First-principles data

Compound  Space group  Case  Method  Remark  Result
SiC  P6₃mc  gallium on the silicon sublattice at the Si core of a basal 90° Shockley partial, 4H polytype, Burgers vector 1/3⟨1-100⟩, line along ⟨11-20⟩, glide plane (0001), core structure: glide set, with the single-period reconstruction, one defect per 12.3 Å of line  r2SCAN  this method missed its lab check in Si  defect–dislocation binding energy for q = -1, positive for attraction 0.43 eV; defect–dislocation binding energy for q = 0, positive for attraction 1.44 eV
Si  Fd3̄m  He interstitial at the interstitial-type Frank partial dislocation, Burgers vector 1/3⟨111⟩, line along ⟨110⟩, fault plane (111), core structure: 5/7 ring, with every atom fourfold, one defect per 15.4 Å of line  HSE06 on r2SCAN geometries  the same calculation in r2SCAN missed its lab check  Eb to the dislocation (Eb > 0 attractive), EF − E_VBM = 0.19 eV 0.37 eV; Eb to the dislocation (Eb > 0 attractive), EF − E_VBM = 0.8 eV 0.37 eV